Crystal	Space group	Theory	Remark	E_f [eV atom⁻¹]	experiment
Ba2ZnAl	Imm2	LDA	doubtful: it includes the strain energy of another functional's geometry	-0.15	-
TiVCr₂N₄	Pmm2	PBEsol	doubtful	-1.08	-
TaTiW2Mo2	I4/mmm	r²SCAN+D3(BJ)-ATM	-	-0.12	-
UNi2Si2	P4/nmm	PET-OMat-S (machine-learned potential)	-	-0.60	-
VMoF6	R-3	r²SCAN	-	-2.96	-
MgTi2O4	Fd-3m	r²SCAN	-	-3.14	-
MgGeO₃ (magnesium metagermanate)	P2₁/m	LDA	doubtful: it includes the strain energy of another functional's geometry	-2.38	MgGeO3 (phase not stated): formation enthalpy -1208.3 kJ/mol, or -2.5046 eV/atom (298 K)
NbMoCN	P3m1	RPA@r²SCAN	-	-0.44	-
Rh₆IrPt	P4/mmm	PBEsol	-	-0.02	-
AgAlTiSe₄	I-4	HSE06	-	-0.87	-
HgZnSSe	P6₃mc	r²SCAN	-	-0.53	-
PbCd4Se5	Imm2	PET-MAD-S 1.6 (machine-learned potential)	-	-0.68	-